First-principles data

compound & symmetry & case & theory & remark & formation energy from the elements [eV/atom] & expt. \\
\hline
MgCdI3Cl & - & sheet & PET-MAD-S 1.6 (machine-learned potential) & - & -1.27 & - \\
rhombohedral YTaC$_{2}$ & R-3m & - & PET-OMat-S (machine-learned potential) & - & -0.56 & - \\
ZnSnO3 & C2/m & - & r²SCAN & doubtful: it includes the strain energy of another functional's geometry & -1.68 & - \\
ordered GeTe$_{0.75}$Se$_{0.25}$ & - & sheet & PBE & - & -0.08 & - \\
orthorhombic Ni$_{6}$CuIn$_{3}$Au$_{2}$ & Pmm2 & - & PBEsol & - & 0.01 & - \\
tetragonal BiOCl & P4/nmm & sheet, 1 layer & PBEsol+D3(BJ) & doubtful: it includes the strain energy of another functional's geometry & -1.33 & - \\
triclinic Si$_{2}$GeN$_{4}$ & P1 & - & PET-OMat-S (machine-learned potential) & - & -0.81 & - \\
orthorhombic TiNbGe$_{4}$ & F222 & - & PW91 & doubtful: it includes the strain energy of another functional's geometry & -0.34 & - \\
ZrSn$_{2}$Se$_{5}$S & - & sheet & PBEsol & - & -0.65 & - \\
hexagonal ordered MgS$_{0.25}$Se$_{0.75}$ & P-6m2 & - & r²SCAN & - & -1.47 & - \\
rhombohedral Ag$_{6}$BiSbSe$_{6}$ & R3 & - & PW91 & doubtful: it includes the strain energy of another functional's geometry & -0.15 & - \\
monoclinic Hf$_{2}$TiN$_{2}$ & P2/m & - & PBE & - & -1.59 & - \\
Nb5Te2S2 & C2/m & - & LAK & doubtful: it includes the strain energy of another functional's geometry & -0.60 & - \\
WSSe & P3m1 & - & r²SCAN+D3(BJ) & - & -0.79 & - \\
tetragonal Ba$_{3}$In$_{2}$O$_{6}$ & I4/mmm & - & PBEsol & - & -2.24 & - \\
monoclinic PbMg$_{2}$I$_{3}$Br$_{3}$ & Pm & - & PET-OMat-S+D3(BJ) (machine-learned potential) & - & -1.37 & - \\
orthorhombic LaCuPt$_{4}$ & Cmmm & - & PET-OMat-S (machine-learned potential) & - & -0.73 & - \\
R-niobium pentoxide & C2/m & - & PBEsol & doubtful: it includes the strain energy of another functional's geometry & -2.72 & Nb2O5 (phase not stated): formation enthalpy -463.2 kcal/mol (298 K) \\
orthorhombic FeTeSe & Pmn2$_{1}$ & - & LDA & - & -0.26 & - \\
triclinic In$_{2}$ScGaAl$_{4}$O$_{12}$ & P1 & - & r²SCAN & - & -2.73 & - \\
orthorhombic WVC$_{2}$ & Pmm2 & - & r²SCAN & doubtful: it includes the strain energy of another functional's geometry & -0.16 & - \\
Co3NiAg4Cu8 & P3m1 & - & PBEsol & - & 0.22 & - \\
CuSeO4 & Cmcm & - & PBEsol & - & -0.61 & CuSeO4 (phase not stated): formation enthalpy -0.82971 eV/atom (single crystal, 298 K, solution calorimetry) \\
monoclinic ordered W$_{0.5}$Mo$_{0.5}$S$_{2}$ & Cm & - & r²SCAN+D3(BJ) & - & -1.02 & - \\
elpasolite K$_{2}$LiAlF$_{6}$ & - & - & SevenNet-0 (machine-learned potential) & - & -3.20 & - \\
CoNiGeSi & Pmc21 & - & SevenNet-0 (machine-learned potential) & - & -0.41 & - \\
rhombohedral La$_{2}$AlGaO$_{6}$ & R-3 & - & PBE+D3 & - & -3.00 & - \\
trigonal Hf$_{3}$Zr$_{3}$C$_{4}$N$_{2}$ & P321 & - & revTPSS & doubtful: it includes the strain energy of another functional's geometry & -1.20 & - \\
orthorhombic In$_{2}$Ga$_{3}$P$_{2}$Sb$_{3}$ & Imm2 & - & PET-MAD-S 1.6 (machine-learned potential) & - & -0.28 & - \\
L12 NbCo$_{3}$ & Pm-3m & - & SevenNet-l3i5 (machine-learned potential) & - & -0.17 & NbCo3 (phase not stated): formation enthalpy -14.1 kcal/mol (298 K) \\
orthorhombic Ti$_{3}$NbN$_{4}$ & Cmmm & - & vdW-DF-cx & doubtful: it includes the strain energy of another functional's geometry & -2.02 & - \\
RuIr & P-6m2 & - & PBEsol & doubtful: it includes the strain energy of another functional's geometry & -0.03 & - \\